{"formula": "β-gallium monosulfide", "sg": "P63/mmc, No. 194", "xc": "PBE+D3(BJ)", "harmonic mean of the directional hole effective masses [m0]": 0.405}
{"formula": "Ge8SSe5Te2", "sg": "Pm, No. 6", "xc": "GLLB-SC", "harmonic mean of the directional hole effective masses [m0]": 0.463}
{"formula": "In3AlGa2P4As2", "sg": "Cm, No. 8", "xc": "PBEsol", "harmonic mean of the directional hole effective masses [m0]": 0.140, "modulus of rigidity (Hill average) [GPa]": 37.01, "isotropic Young's modulus in the Voigt–Reuss–Hill (VRH) scheme [GPa]": 94.47, "highest zone-center phonon frequency of the computed cell [cm⁻¹]": 417.7, "mixing energy relative to GaAl2P2As and GaIn2P2As in the Cm structure [meV per atom]": 5.757, "ν_VRH": 0.276}
{"formula": "GaTe", "sg": "R3m", "case": "sheet, 2 layers", "xc": "rSCAN", "harmonic mean of the directional hole effective masses [m0]": 1.563}
{"formula": "Zn2CdMg7S6Se4", "sg": "P1, No. 1", "xc": "PBEsol", "harmonic mean of the directional hole effective masses [m0]": 0.767, "mixing energy relative to Cd4ZnS3Se2 and Mg4ZnS3Se2 in the Imm2 structure [meV per atom]": -2.363}
{"formula": "MoZrTeO8", "sg": "P3m1, No. 156", "case": "freestanding sheet, N = 2 layers", "xc": "PBE", "remark": "doubtful", "harmonic mean of the directional hole effective masses [m0]": 6.873}
{"formula": "Zn5CdTeS2Se3", "sg": "Cm, No. 8", "xc": "GLLB-SC", "harmonic mean of the directional hole effective masses [m0]": 0.336}
{"formula": "Sn2GeSeTe2", "sg": "P3m1, No. 156", "xc": "PBEsol", "remark": "doubtful", "harmonic mean of the directional hole effective masses [m0]": 0.177}
{"formula": "HfSSe", "sg": "P21/m, No. 11", "case": "freestanding sheet, N = 2 layers", "xc": "r2SCAN+D3(BJ)", "harmonic mean of the directional hole effective masses [m0]": 0.227}
{"formula": "TiHfS4", "sg": "P2/m, No. 10", "xc": "r2SCAN", "harmonic mean of the directional hole effective masses [m0]": 0.637}
{"formula": "SnGeSiN4", "sg": "P21/m, No. 11", "xc": "PBE+D3(BJ)", "harmonic mean of the directional hole effective masses [m0]": 1.542}
{"formula": "BiSn2Sb3Te8", "sg": "Pm, No. 6", "case": "freestanding sheet, N = 2 layers", "xc": "LDA", "harmonic mean of the directional hole effective masses [m0]": 0.255}
{"formula": "CdMg2ZnO4", "sg": "Amm2", "xc": "PBEsol", "remark": "doubtful", "harmonic mean of the directional hole effective masses [m0]": 2.451}
{"formula": "CdGeCl6", "case": "freestanding sheet", "xc": "r2SCAN", "remark": "doubtful", "harmonic mean of the directional hole effective masses [m0]": 2.444}
{"formula": "PbHgTe2", "sg": "R3m", "case": "sheet, 2 layers", "xc": "optB86b-vdW", "harmonic mean of the directional hole effective masses [m0]": 0.825}
{"formula": "SrCaZr2O6", "sg": "I-42m", "xc": "PBE", "harmonic mean of the directional hole effective masses [m0]": 1.066}
{"formula": "Ca4SbAsSe", "sg": "P3m1, No. 156", "xc": "LDA", "remark": "doubtful", "harmonic mean of the directional hole effective masses [m0]": 4.557}
{"formula": "Zn8SeS6O", "sg": "F-43m, No. 216", "xc": "PBE+D4+U", "harmonic mean of the directional hole effective masses [m0]": 0.402}
{"formula": "InGa2Y3N6", "sg": "Cm, No. 8", "xc": "PBEsol", "harmonic mean of the directional hole effective masses [m0]": 0.683}
{"formula": "ZrHfSiO6", "sg": "P1, No. 1", "xc": "MS2", "remark": "doubtful", "harmonic mean of the directional hole effective masses [m0]": 3.772}
{"formula": "Ga2AlInO6", "sg": "Cm, No. 8", "xc": "PBEsol", "harmonic mean of the directional hole effective masses [m0]": 2.843, "mixing energy relative to InGa3O6 and InAl3O6 in the Cm structure [meV per atom]": -0.675}
{"formula": "SbAs7S12", "sg": "Pm, No. 6", "xc": "PBE+D3(BJ)", "remark": "doubtful", "harmonic mean of the directional hole effective masses [m0]": 0.693}
{"formula": "ZnCdSrAs2", "sg": "P3m1, No. 156", "xc": "GLLB-SC", "harmonic mean of the directional hole effective masses [m0]": 0.137}
{"formula": "lutetium orthoniobate", "sg": "P2/c, No. 13", "xc": "r2SCAN", "harmonic mean of the directional hole effective masses [m0]": 1.706}